DFT results

amorphous SiO2 with 4.1 F per nm², C atom (bonded to H and 2 C; one of 3 alike) of intact adsorbed pyridine, coverage 0.69 per nm² by HSE06 ΔSCF on r²SCAN+rVV10 geometries (remark: not checked against measurements; one small patch, and a learned potential made the glass; the surface is metastable, as it has a lower form) -> core-level C 1s binding-energy shift (relative to C bonded to H and 2 C in gaseous pyridine, 1.39 and 1.39 Å from its heavy neighbours) 0.95 eV